{"compound": "cubic ScZrRuFe(110) slab", "space_group": "F-43m, no. 216", "system": "6.7 Å thin film", "method": "DFT (PBEsol)", "surface energy [J/m²]": 2.24}
{"compound": "Pt6Ag5", "space_group": "C2/m", "system": "(100) surface, 7.4 Å film", "method": "r2SCAN+SOC", "remark": "doubtful: it includes the strain energy of another functional's geometry", "surface energy [J/m²]": 1.76}
{"compound": "Bi2Te3-type indium(III) telluride", "system": "sheet, 2-layer", "method": "optB88-vdW", "work function [eV]": 5.37}
{"compound": "monoclinic Na2BiSbTe4", "space_group": "P2/m, no. 10", "system": "neutral bismuth monovacancy (VBi), pure-element reservoirs, 32-atom supercell", "method": "r2SCAN meta-GGA", "formation energy [eV]": 3.15}
{"compound": "monoclinic InGa3Al2P6(100) slab", "space_group": "C2, no. 5", "system": "11.7 Å thin film", "method": "r2SCAN+D3(BJ)-ATM", "electron affinity [eV]": 4.25}
{"compound": "hexagonal rubidium manganese bromide", "space_group": "P63/mmc, no. 194", "method": "r2SCAN+rVV10", "remark": "not the ground state", "computed band gap [eV]": 2.00}
{"compound": "orthorhombic YWN3(100) slab", "space_group": "Ama2, no. 40", "system": "7.5 Å thin film", "method": "HSE06 hybrid DFT", "computed band gap [eV]": 3.10}
{"compound": "monoclinic Pd2Au8Al(100) slab", "space_group": "C2/m, no. 12", "system": "6.9 Å thin film", "method": "PET-MAD-S 1.6 (machine-learned potential)", "remark": "doubtful", "surface energy [J/m²]": 1.22}
{"compound": "scheelite-type yttrium orthovanadate", "system": "hydrogen atom occupying an oxygen lattice site (H_O), 12.5% H-doped", "method": "evGW0@r2SCAN", "computed widest gap near the Fermi level [eV]": 2.780, "computed gap between filled and empty levels [eV]": 2.780, "lab value": "undoped YVO4 (I41/amd): band gap = 3.5 eV (host of activated phosphor)"}
{"compound": "rhombohedral potassium calcium bromide", "space_group": "R-3, no. 148", "method": "MS2", "computed band gap [eV]": 5.38}
{"compound": "SrBiVO5", "space_group": "P-1", "system": "neutral O vacancy (site 4 of 5), 32-atom cell", "method": "DD-PBE0", "computed widest gap near the Fermi level [eV]": 3.786, "computed gap between filled and empty levels [eV]": 3.786}
{"compound": "tetragonal FeCu2Al4", "space_group": "I4/mmm, no. 139", "system": "gallium atom occupying an aluminum lattice site (GaAl), on 1 of 20 sublattice sites", "method": "r2SCAN meta-GGA", "density of states within about 0.4 eV of the Fermi level [states/eV per atom]": 0.456}
{"compound": "orthorhombic Nb2Ir2GaBi", "space_group": "Fdd2, no. 43", "method": "HISS", "computed widest gap near the Fermi level [eV]": 1.426, "computed gap between filled and empty levels [eV]": 1.426}
{"compound": "InGaSe2", "space_group": "P3m1", "method": "r2SCAN+D3(BJ)", "mean electron effective mass [electron masses]": 0.13}
{"compound": "hexagonal sodium peroxide(11-20) slab", "space_group": "P63/mmc, no. 194", "system": "9.2 Å thin film", "method": "r2SCAN+D4", "ionization potential [eV]": 3.38}
{"compound": "triclinic Y3Sc3SiSe3S2", "space_group": "P1, no. 1", "method": "r2SCAN meta-GGA", "mean distance from Sc to its 6 nearest neighbours [Å]": 2.751}
{"compound": "NbO", "system": "(110) film, about 10 Å thick, with Ta for the outermost Nb", "method": "r2SCAN+rVV10", "density of states within about 0.2 eV of the Fermi level [states/eV per atom]": 0.524}
{"compound": "tetragonal Be12Nb", "space_group": "I4/mmm, no. 139", "system": "neutral niobium-on-beryllium antisite defect (NbBe) (12-fold site), 52-atom simulation cell", "method": "r2SCAN meta-GGA", "mean outward shift of the defect site's first shell of neighbours [Å]": 0.131, "largest shift of a host atom [Å]": 0.201}
{"compound": "triclinic Fe2Pd2Ni3Pt3", "space_group": "P1, no. 1", "method": "r2SCAN-L", "net magnetic moment [μB per atom]": 1.00}
{"compound": "BaLa2O4", "space_group": "Fd-3m", "method": "DD-r2SCANH", "computed widest gap near the Fermi level [eV]": 5.954, "computed gap between filled and empty levels [eV]": 5.954}
{"compound": "tetragonal ordered Cd0.8Hg0.2Te", "space_group": "I-4m2, no. 119", "method": "MACE-MPA-0 (machine-learned potential)", "lowest optical phonon at the zone centre (negative if imaginary) [cm⁻¹]": 25.13}
{"compound": "tetragonal NbRh5Si", "space_group": "P4/mmm, no. 123", "system": "iridium atom occupying a rhodium lattice site (IrRh) (11-fold site), on 1 of 20 sublattice sites", "method": "r2SCAN meta-GGA", "density of states within about 0.4 eV of the Fermi level [states/eV per atom]": 0.670}
{"compound": "trigonal Cd2Zn4S3Te3", "space_group": "P3m1, no. 156", "system": "neutral tellurium monovacancy (VTe) (site 3 of 3), pure-element reservoirs, 48-atom supercell", "method": "DFT (PBEsol)", "formation energy [eV]": 3.11}
{"compound": "trigonal Y3AsTe2", "space_group": "P-3m1, no. 164", "method": "r2SCAN meta-GGA", "density of states within about 0.4 eV of the Fermi level [states/eV per atom]": 0.476}
{"compound": "orthorhombic tin monoxide", "space_group": "Pca21, no. 29", "system": "sheet, 2-layer", "method": "HISS", "computed smallest direct gap [eV]": 3.244, "hole mass (harmonic mean over directions) [m_e]": 1.910, "lab value": "bulk SnO (P4/nmm): smallest direct gap = 2.5 eV"}
{"compound": "KRhO2", "space_group": "R-3m", "method": "M06-2X", "computed widest gap near the Fermi level [eV]": 7.054, "computed gap between filled and empty levels [eV]": 7.054}
{"compound": "tetragonal Ru2ZnO6", "space_group": "P42/mnm, no. 136", "method": "vdW-DF2", "remark": "doubtful: the average over energy may be far from the value at the Fermi level itself, and can even change the other way", "density of states within about 0.4 eV of the Fermi level [states/eV per atom]": 0.592}
{"compound": "rhombohedral Ti4Bi3Sb", "space_group": "R3, no. 146", "method": "MS2", "density of states within about 0.4 eV of the Fermi level [states/eV per atom]": 0.650}
{"compound": "rhombohedral CsK2InCl6", "space_group": "R3, no. 146", "system": "selenium atom occupying a chlorine lattice site (SeCl) (site 1 of 2), on 1 of 18 sublattice sites", "method": "HSE06 hybrid DFT", "computed widest gap near the Fermi level [eV]": 1.974, "computed gap between filled and empty levels [eV]": 1.770, "net spin moment of the cell [μB]": 1, "largest spin moment on one atom [μB]": 0.662}
{"compound": "orthorhombic PtZn3(100) slab", "space_group": "Pmmn, no. 59", "system": "6.5 Å thin film", "method": "DFT (PBEsol)", "remark": "doubtful", "work function [eV]": 4.76}
{"compound": "rhombohedral Ag4Al3", "space_group": "R3, no. 146", "system": "neutral hydrogen interstitial defect (H_i), 28-atom host supercell, Ag-rich regime", "method": "PET-OMat-S (machine-learned potential)", "formation energy [eV]": 0.68}
{"compound": "cubic InGa6AlN8", "space_group": "F-43m, no. 216", "system": "neutral gallium monovacancy (VGa), pure-element reservoirs, 32-atom supercell", "method": "DFT-LDA", "remark": "doubtful: it includes the strain energy of another functional's geometry", "formation energy [eV]": 7.88}